Computed values

crystal & space group & method & electron density of states mass [m_e] & effective density of conduction states at 300 K [per cm³] & distance to the next conduction band [eV] & hole mass [m_e] & hole density of states mass [m_e] & effective density of valence states at 300 K [per cm³] \\
\hline
CaGeS2 & Pmc21 & r2SCAN meta-GGA & 0.33 & 4.7e+18 & 0.49 & 0.55 & 0.78 & 1.7e+19 \\